Calculated properties

DFT-PBE predicts that cubic gallium arsenide (+1.6% uniaxial strain parallel to [110]) has a ρ of 5.016 g/cm³, an average distance from each atom to its closest neighbor of 2.489 Å, a d$_{min}$(As–first shell) of 2.489 Å, a largest As–ligand distance in the first coordination shell of 2.503 Å and an avg. transverse strain ε$_T$ of -0.338 %. Experiment gives unstrained GaAs (F-43m) a density of 5.32 g/cm³ (semi-insulating). DFT-PBEsol gives tetragonal Al$_2$GaYN$_4$ (P$\bar{4}$2m) a ρ of 4.505 g/cm³, an average distance from each atom to its closest neighbor of 1.970 Å, a lattice parameter a of 4.601 Å, a lattice constant c of 4.678 Å and an average distance from the Y site to its 4 nearest neighbors of 2.172 Å. DFT-PBE predicts that monoclinic InAgSb$_2$ (C2/m) has a ρ of 7.524 g/cm³, an average distance from each atom to its closest neighbor of 3.032 Å, a lattice parameter a of 12.53 Å, a b lattice parameter of 3.255 Å, a lattice constant c of 5.642 Å and an interaxial angle β in the conventional cell of 116.6 degrees. DFT (r2SCAN) gives orthorhombic PtNiW$_2$ (Pmm2) a ρ of 17.99 g/cm³, an average distance from each atom to its closest neighbor of 2.687 Å, a lattice parameter a of 2.700 Å, a b lattice parameter of 4.378 Å, a lattice constant c of 4.852 Å and an average distance from the Ni site to its 12 nearest neighbors of 2.719 Å.